DFT results

Ge6SiTe7 (R-3, no. 148); r²SCAN+rVV10; net magnetization 0.00 μB/atom
Li2ZnSiTe4 (I-4, no. 82); r²SCAN+rVV10; net magnetization 0.00 μB/atom
Sr2ScO2(BO3) (Ima2, no. 46); HSEsol; net magnetization 0.00 μB/atom
CaAu3Si (P4/nmm, no. 129); r²SCAN; net magnetization 0.00 μB/atom
Al2WO6 (P42/mnm, no. 136); r²SCAN+U; net magnetization 0.00 μB/atom
K2Zr4O3N3 (P-3m1, no. 164); r²SCAN; net magnetization 0.00 μB/atom
TlRuTeO6 (P-31c, no. 163); r²SCAN; net magnetization 0.00 μB/atom
PtBi2 (I4/mmm, no. 139); r²SCAN+rVV10; net magnetization 0.00 μB/atom